Compound & System & Functional & Remark & net atomic charge on the attacked B (Bader) [e] & Partial charge (Bader) on the leaving O [e] & QTAIM charge of the molecule's Cl atom [e] & Transferred-H Bader charge [e] \\
\hline
borosilicate glass with a 4:15 molar ratio of boron to silicon (model composition Si30B8O72) & reaction B-O + HCl → B-Cl + H-O of one molecule with one B-O bond, one 1.37 Å bond selected for a low-lying TS, attacked B [3 O], leaving O [1 B, 1 Si], angle 130° to the bond, reactant complex & r2SCAN+rVV10 & the glass is a bond-switching model & 2.44 & -1.63 & -0.35 & 0.34 \\